formula & space group & system & theory & result & experiment \\
\hline
KPt2As2 & I4/mmm & - & r²SCAN & frequency of the lowest Γ-point optical mode (negative values denote imaginary frequencies) -52.75 cm^-1 & - \\
Sc2YN3 & Cmcm & - & PET-OMat-S (machine-learned potential) & frequency of the lowest Γ-point optical mode (negative values denote imaginary frequencies) 111.4 cm^-1; mean phonon thermal conductivity κ$_{ph}$ at a temperature of 300 K 7.585 W/mK; orientation-averaged phonon thermal conductivity at 300 K for isotopically pure material 7.586 W/mK & - \\
h-BN & P63/mmc & - & rev-vdW-DF2 & frequency of the lowest Γ-point optical mode (negative values denote imaginary frequencies) 47.43 cm^-1; mean phonon thermal conductivity κ$_{ph}$ at a temperature of 300 K 226.4 W/mK; in-plane (⊥ c) lattice thermal conductivity at 300 K 336.6 W/mK; orientation-averaged phonon thermal conductivity at 300 K for isotopically pure material 279.1 W/mK & thermal conductivity = 57 W/(m K) (hexagonal, ceramic, 298 K), thermal conductivity = 390 W/(m K) (h-BN, in the basal plane, 298 K) \\
NbIr & P4/mmm & -1.5% uniaxial strain along [100] & LDA & frequency of the lowest Γ-point optical mode (negative values denote imaginary frequencies) 155.6 cm^-1 & - \\